Computed values

r²SCAN predicts that Vac_Co^{×} (next to 6 Co, 3 Ni and 3 Pd) in Co3PdNi2 in No. 187 (54-atom host supercell) (remark: doubtful) has a total magnetic moment per cell of 66.58 μ_B.